[DFT (r2SCAN)] rhombohedral La-Rh-Co compound La6RhCo (R-3), Ni on the Rh site, 1 in every 4 substituted: substitution energy E_sub = 1.3 eV
[hybrid DFT (HSE06)] monoclinic Al2AsSb (Cm), Se on the Sb site (site 1 of 3), 1 in every 8 substituted: substitution energy E_sub = -1.4 eV
[vdW-DF-cx] MoRuAl4 (Cmmm), (010) surface, 16.9 Å film: WF = 3.7 eV
[r2SCAN+D3(BJ)] monoclinic VPt2SSe5 (Cm), atomically thin sheet, 1 layer thick (remark: doubtful): ionization potential (IP) = 5.6 eV